{"formula": "ZnInGaO4", "sg": "R3m", "case": "Zr on Zn's site, ordered model, charge +2", "xc": "PBEsol", "remark": "its small supercell probably lowers the symmetry", "zirconium–oxygen distance for the 3 closest oxygen neighbors [Å]": 1.99, "harmonic zirconium–oxygen stretch constant for the 3 closest oxygen atoms [eV/Å²]": 13.9, "separation between zirconium and its 4th closest neighboring oxygen atom [Å]": 1.99, "Zr–O stretching force constant for the 4th nearest O atom [eV/Å²]": 12.6, "separation between zirconium and its 5th closest neighboring oxygen atom [Å]": 2.33, "Zr–O stretching force constant for the 5th nearest O atom [eV/Å²]": 1.3}